DFT results

formula & symmetry & theory & result \\
\hline
La₂Si₃O₉ & P6₃/m & BSE on r2SCAN & O K-edge linear dichroism 0.64 Mb; BSE core-exciton binding energy of the first O K-edge peak 1.2 eV \\
Hf2Zr2N3 & C2/m & r2SCAN & G-modulus 117 GPa; E-modulus 299 GPa \\